RPBE ΔSCF on r2SCAN+rVV10 geometries run on pristine C54 TiSi₂(001), surface Si atom (bonded to H, Si and 4 Ti; level with the adsorbate-free surface's top heavy atom) beside reacted AsH3 (split into AsH2 (on Si and Ti) and H (on Si and Ti)), coverage 0.64 per nm² (remark: its lab check passed, but had no case like this; the thin slab distorts; the surface is metastable, as it has a lower form; other products may be lower) finished: Si 2p3/2 binding energy (referenced to the Fermi level, calibrated to one measured line) = 99.52 eV, E_B(Si 2p3/2) − E_B(substrate Si 2p3/2) = 0.44 eV